First-principles data

Compound  Symmetry  Case  Functional  Remark  Result
Zn₄CdSe₅  I4̄m2  vacant Zn site (Va_Zn), site 4e at 0 0 0.39, in the growth that favours it most  r²SCAN with HSE06 band edges  further charges may be stable  formation energy E_f of the defect with charge +3 for a Fermi level at the top of the valence band 1.86 eV; formation energy E_f of the defect with charge +2 for a Fermi level at the top of the valence band 1.62 eV; formation energy E_f of the defect with charge 0 for a Fermi level at the top of the valence band 2.23 eV; formation energy E_f of the defect with charge -1 for a Fermi level at the top of the valence band 2.39 eV; formation energy E_f of the defect with charge -2 for a Fermi level at the top of the valence band 3.32 eV
δ-germanium disulfide  -  As substituting for Ge (As_Ge), in the growth that favours it most  r²SCAN+rVV10 with HSE06 band edges  -  formation energy E_f of the defect with charge +1 for a Fermi level at the top of the valence band -0.50 eV; formation energy E_f of the defect with charge 0 for a Fermi level at the top of the valence band 1.21 eV; formation energy E_f of the defect with charge -1 for a Fermi level at the top of the valence band 3.28 eV